Compound & Case & Method & Remark & Result \\
\hline
silylated α-cristobalite SiO$_{2}$(101) (OSiMe3 coverage 2.4 nm⁻², OH coverage 2.4 nm⁻²) & band of the antisymmetric Si-O stretch of O bonded to two Si (the lower in wavenumber of 2 such; 3 modes per cell), 1.6 nm² cell & r²SCAN+rVV10 & such values missed their lab check in r2SCAN+rVV10; one of several forms of this termination & harmonic wavenumber of the band's lowest mode 1043 cm-1; harmonic wavenumber of the band's highest mode 1080 cm-1; harmonic wavenumber (as seen by a field normal to the surface) 1073 cm-1; harmonic wavenumber (as seen by a field parallel to the surface) 1056 cm-1 \\
(2×1) Si(001) with H termination everywhere else & band of the rock of SiH3 bonded to Ge (4 modes per cell) at the reacting site after the step Si2H6(g) → SiH3* + SiH3* (at the two atoms of one dimer (bare Ge and bare Ge)), 2.4 nm² cell & r²SCAN+rVV10 & the product may have lower forms & harmonic wavenumber of the band's lowest mode 502 cm-1; harmonic wavenumber of the band's highest mode 515 cm-1 \\